First-principles data

| formula | space group | system | functional | result |
|---|---|---|---|---|
| Ca<sub>3</sub>Au<sub>3</sub>In | Cmcm | (113) surface | r2SCAN | surface energy per unit area 0.7 J/m2 |
| Lu<sub>4</sub>AlN<sub>3</sub> | P6<sub>3</sub>/mmc | (10-10) surface | r2SCAN | workfunction 2.9 eV |
| MgZn<sub>4</sub>S<sub>5</sub> | I-4 | - | r²SCAN+rVV10 | E<sub>form</sub> -1.1 eV atom⁻¹ |
| CuBe<sub>2</sub>GaS<sub>4</sub> | I-42m | - | r2SCAN | ρ<sub>calc</sub> 3.53 g/cm³; energy above the convex hull of competing phases 27 meV per atom; E<sub>coh</sub> per atom 4.21 eV atom⁻¹ |
| fcc ruthenium monohydride | - | - | r2SCAN | volume per atom 8 Å^3/atom |
| NiGaSn | F-43m | (100) surface, spin-restricted | r²SCAN+rVV10 | surface energy per unit area 1.5 J/m2 |
| Au<sub>6</sub>Zn<sub>8</sub>Sn | R-3 | (11-23) surface | r2SCAN | surface energy per unit area 0.6 J/m2 |
| VSe<sub>2</sub> (vanadium diselenide) | P6<sub>3</sub>/mmc | - | r²SCAN+rVV10 | sliding barrier ΔE<sub>slide</sub> 1.96 meV/Å^2; interlayer sliding barrier (at the harder gap if there are two) 1.96 meV/Å^2 |